| crystal | symmetry | case | method | remark | result |
|---|---|---|---|---|---|
| a 6-atom Cu cluster on bare cubic TaN(100), distorted | - | lowest form found, unreacted with the surface | DFT-PBEsol | the same calculation in r2SCAN+rVV10 missed its lab check; a soft, vacancy-free slab, unlike the real crystal | binding energy per atom against isolated adatoms (positive if bound) 0.85 eV; energy to detach one atom as an isolated adatom 1.28 eV; energy per atom relative to the bulk metal 0.84 eV; binding energy per atom against free atoms (positive if bound) 3.24 eV; energy to split into adsorbed clusters of 4 and 2 atoms 1.18 eV; energy to split into adsorbed clusters of 3 and 3 atoms 1.28 eV |
| a free-standing (0001) film of 2 cation layers cut from wurtzite (P63mc) ZnO | - | 2×2 cell, with 2 × (OH⁻ added on the positive face and H⁺ added on the negative face) per 36 Å² cell | r2SCAN+rVV10 | not checked against measurements | surface stress along the cell's 6.46 Å edge (positive if tensile) 0.95 N/m; surface stress perpendicular to the cell's 6.46 Å edge (positive if tensile) 0.83 N/m; magnitude of the shear surface stress along the cell's 6.46 Å edge 0.01 N/m |
| hydrogen interstitial (H_i) in a-In-Ga-Zn-O with In:Ga:Zn = 4:2:3 | - | mean over samples, Fermi level at the conduction band minimum, against ½H2 | DFT-HSE06 | a learned potential made the glass; the activation energy is too high, to judge by measurements | lowest formation energy plus long-range migration barrier (charge +1) 0.17 eV |
| low-density a-InGaZnO$_{4}$ model with ρ = 4.75 g·cm⁻³ | - | O atom (neighbours Ga at 1.88 Å (which has 4 O), In at 2.07 Å (5 O), Ga at 2.14 Å (5 O), In at 2.42 Å (4 O); 3.25 Å from the defect) at an O vacancy (charge +1; the missing O was bonded to 1 In, 1 Ga and 1 Zn; nearest metals Zn at 1.9 Å, In at 2.1 Å, Ga at 2.1 Å, Ga at 3.1 Å and Zn at 3.7 Å) | HSE06 on r2SCAN geometries | not checked against measurements; a learned potential made the glass; this form is never the stable one in HSE06 | isotropic ¹⁷O hyperfine coupling -40.3 MHz; principal ¹⁷O hyperfine value (smallest in size) -32.7 MHz; principal ¹⁷O hyperfine value (middle in size) -32.9 MHz; principal ¹⁷O hyperfine value (largest in size) -55.4 MHz |
| B$_{2}$H$_{6}$ adsorbate on Si–CH$_{3}$-functionalized α-cristobalite SiO$_{2}$(101) (Si–CH$_{3}$: 4.9 nm⁻²) | - | coverage 0.61 per nm², intact | r2SCAN+rVV10 | - | deformation energy of the surface 0.01 eV; deformation energy of the adsorbate 0.00 eV; interaction energy of the deformed adsorbate and surface -0.21 eV; nonlocal dispersion term of the adsorption energy -0.15 eV |
| Ru(cyclo[C(CHCH3)CHCHCHCH]) adsorbed on Al-terminated RuAl(100) | - | - | optB88-vdW//rev-vdW-DF2 | the same calculation in rev-vdW-DF2 missed its lab check | formation energy (against Ru(s), CH4(g) and H2(g)) 6.44 eV |
| a-WO$_{3}$ with 4.1 OH/nm² (W native oxide model) | - | reaction Hacac → acac* + H* (by O-H scission; Hacac = acetylacetone (enol)), 1.46 nm² cell | rev-vdW-DF2//r2SCAN+rVV10 | not checked against measurements; one patch of a glass that a learned potential made | reaction energy (from the separated reactants to the adsorbed products) -1.09 eV |
| dissociation of adsorbed CH$_{2}$NCH$_{2}$ into adsorbed CH$_{2}$NCH and H on the Ni/Si-terminated NiSi(111) surface | - | - | rev-vdW-DF2 | this method missed its lab check | activation barrier from the adsorbed reactant 1.24 eV |
| Cl_Bi in free-standing monolayer BiOCl | - | - | dielectric-dependent range-separated hybrid r2SCAN | one charge is never the lowest in HSE06 (negative U); such values missed their lab check | transition level above valence band (+2/+1) 1.50 eV; transition level below conduction band (+2/+1) 3.43 eV; transition level relative to the vacuum level (+2/+1) -7.31 eV; transition level above valence band (+1/0) 0.97 eV; transition level below conduction band (+1/0) 3.97 eV; transition level relative to the vacuum level (+1/0) -7.84 eV |
| rearranged form of amorphous Si3N4 with NH2 and NH | - | one impact of a neutral 35 eV Ar atom, incident along the normal, aimed at a point 0.1 Å from the middle of the widest gap between the top atoms, on a line that passes 1.87 Å from H 2.1 Å below the top and 0.54 Å from N 3.1 Å below the top, slab at 0 K | r2SCAN molecular dynamics | the total energy wasn't well conserved; one trajectory, not a mean; a learned potential made the glass | greatest recoil energy of any of the slab's Si atoms 1.76 eV; greatest recoil energy of any of the slab's N atoms 12.34 eV; greatest recoil energy of any of the slab's H atoms 2.04 eV |
| the gas-phase protolysis Ru(EtCp)2 + HCl → Ru(EtCp)Cl + EtCpH | - | EtCpH: 1-ethylcyclopentadiene | transition-state theory with Eckart tunneling on ωB97M-V//ωB97X-D3(BJ) | this method missed its lab check on rates | log10 of the rate constant in cm³ molecule⁻¹ s⁻¹ (100 °C, high-pressure limit) -33.0; log10 of the rate constant in cm³ molecule⁻¹ s⁻¹ (200 °C, high-pressure limit) -28.6; log10 of the rate constant in cm³ molecule⁻¹ s⁻¹ (300 °C, high-pressure limit) -25.9; log10 of the rate constant in cm³ molecule⁻¹ s⁻¹ (400 °C, high-pressure limit) -24.0 |
| CH3CH2CH2CH adsorbed on Ru(0001) | - | - | optB88-vdW//rev-vdW-DF2 | the same calculation in rev-vdW-DF2 missed its lab check | formation energy (against CH4(g) and H2(g)) 2.06 eV |
| Si2 Ti1 | Fddd | bound Cl–vacancy pair, with the vacancy on the Ti site,, Cl next to 4 Ti and 6 Si, one Si atom moved from its own site to a site of Ti, including the vacancy's formation, Cl taken from HCl with release of H2, removed Ti referred to the pure element | RPBE on rescaled r2SCAN geometries | not checked against measurements | solution energy (without zero-point energy) 5.93 eV; solution energy (with zero-point energy from r2SCAN) 5.93 eV |
| otherwise passivated Si(001)-(2×1):Cl surface | - | reaction Si3H8(g) → Si2H5* + SiH3* (dissociative adsorption) at the two atoms of one dimer (bare Si and bare Si), 2.36 nm² cell | r2SCAN+rVV10 | so low a frequency is only rough | lower bound on the transition state's imaginary frequency 37 cm-1 |
| alpha-GaN | - | substitutional Ca impurity at the Ga site complexed with a N monovacancy, net spin 0 μB at charge +2 and 1 μB at charge +1 | DD-r2SCAN + one-dimensional multiphonon theory with HSE06 coupling | from an extrapolated curve; other routes probably dominate; such values missed their lab check badly, and real capture can be far faster | direct multiphonon capture cross-section at 300 K (electron capture at charge +2) 5.7e-21 cm² |
| free pair of neutral antimony and lead atoms | - | lowest electronic state found, relative to the separate atoms | scalar-relativistic MP2 | not checked against measurements; lacks spin-orbit coupling, which matters here | interaction energy (1.2 Å apart) 150.1 eV; interaction energy (1.3 Å apart) 96.99 eV; interaction energy (1.4 Å apart) 63.03 eV; interaction energy (1.5 Å apart) 40.97 eV; interaction energy (1.6 Å apart) 26.42 eV; interaction energy (1.8 Å apart) 10.13 eV |
| Al substituting for W in amorphous W$_{2}$N | - | mean over sites | DFT-r2SCAN | a learned potential made the glass | Bader charge of Al 1.71 e; Bader volume of Al 6.9 Å³; magnetic moment of Al 0.0 μB; distance from Al to its nearest atom 2.41 Å |
| Mo3Si | Pm-3n | O migration by the interstitial mechanism, under 1 bar of O2, as if the solution stayed dilute and no compound formed | r2SCAN+rVV10 + harmonic transition-state theory on rescaled r2SCAN geometries and vibrations | not checked against measurements | log10 of the permeability in atoms/(m s) (100 °C) -1.1; log10 of the permeability in atoms/(m s) (400 °C) 7.3; log10 of the permeability in atoms/(m s) (800 °C) 11.3 |
| an isolated pair of neutral Ni and Cs atoms | - | lowest electronic state found, head-on collision, by centre-of-mass energy | scalar-relativistic PBE0 | not checked against measurements | distance of closest approach (at 1 eV) 1.916 Å; distance of closest approach (at 3 eV) 1.772 Å; distance of closest approach (at 10 eV) 1.566 Å; distance of closest approach (at 30 eV) 1.345 Å; distance of closest approach (at 100 eV) 1.089 Å; distance of closest approach (at 300 eV) 0.868 Å |
| bare TiN(100) versus amorphous SiO2 with 4.1 OH per nm² | - | initial uptake of tricarbonyl(trimethylenemethane)ruthenium after the inhibitor methanethiol (100 Pa; a layer with a one-molecule gap in each cell wherever it stays), precursor at 10 Pa | transition-state theory on rev-vdW-DF2//r2SCAN+rVV10 (no better than guessing on published processes) | this method missed its lab check on sticking probabilities; first steps on ideal surfaces, not a film's selectivity; one patch of a glass that a learned potential made; the reference surface relaxed to a lower form; the slab has a lower form; this approach missed its lab check on selectivity; uptake on TiN(100) is rough | log10 of the uptake rate on TiN(100) over that on SiO2 (150 °C) -17.6 |
| short-circuited metal-ferroelectric-metal capacitor of P4mm PbTiO$_{3}$(001) with SrO-terminated SrRuO$_{3}$(001) as the metal | - | 13 cation planes thick, ending in TiO2, cubic perovskite SrRuO3 strained to fit the film, abrupt single-domain model, polarity named as it started | HSE06 band edges on the r2SCAN+rVV10 line-up | this method missed its lab check; the film lost most of its polarization as it relaxed; sensitive to spin | electron barrier (interface that the polarization points away from) 1.51 eV; electron barrier (interface that the polarization points toward) 0.97 eV; hole barrier (interface that the polarization points away from) 1.25 eV; hole barrier (interface that the polarization points toward) 1.79 eV |
| HI-adsorbed hydroxylated anatase TiO$_{2}$ (001) surface, 4.7 terminal OH groups/nm² | - | coverage 0.78 per nm², reacted: split into I (on Ti) and H (on O), 1 I-H bond opened | RPBE-D3//r2SCAN+rVV10 | not checked against measurements; the real surface's reconstruction is left out; other products may be lower | reactive adsorption energy from the gas (negative if exothermic) -0.69 eV |
| orthorhombic YF3 | Pnma | Ge on Y's site, in the growth that favours it most, with chemical potentials relative to the elements of 0 eV for Ge and -7.87 eV for Y | r2SCAN with HSE06 band edges | not checked against measurements | formation energy with Fermi level at valence band top (charge +1) -2.09 eV; formation energy with Fermi level at valence band top (charge 0) 2.74 eV; formation energy with Fermi level at valence band top (charge -1) 6.63 eV; formation energy with Fermi level at valence band top (charge -2) 15.26 eV; formation energy with Fermi level in mid gap 1.51 eV |
| surface reaction Al(C$_{2}$H$_{5}$)$_{3}$Cl* + TiCl$_{3}$* → Al(C$_{2}$H$_{5}$)$_{2}$Cl* + Ti(C$_{2}$H$_{5}$)Cl$_{3}$* on the Al-terminated γ-TiAl(110) surface | - | - | harmonic transition-state theory on optB88-vdW//rev-vdW-DF2 | the same calculation in rev-vdW-DF2 missed its lab check on barriers; the barrier may be too low, as DFT didn't follow the whole path | log10 of the forward rate constant in s⁻¹ (200 °C, per site at unit coverages) 9.0; log10 of the forward rate constant in s⁻¹ (300 °C, per site at unit coverages) 9.6; log10 of the forward rate constant in s⁻¹ (400 °C, per site at unit coverages) 10.1; log10 of the backward rate constant in s⁻¹ (300 °C, per site at unit coverages) 5.5 |